Computed values

boron diffusion step via the 139° Si³⁺–O–Si³⁺ linkage (site 21) in Si(110)/SiO₂ interface model E / HSE06 (VASP, on a learned potential's structure, mesh: 2) / formation energy relative to the atom in crystalline Si: 3.13 eV / energy change in the hop: -0.172 eV
Bi migration along the Si⁰-Si³⁺-O path at the Si(001)/SiO₂ interface under +4.0% strain (model B, entry 5, Si-Si bond length 2.34 Å, Si-O-Si bond angle 137°) / PET-MAD (a learned potential) / formation energy relative to the atom in crystalline Si: 0.408 eV / migration barrier: 0.89 eV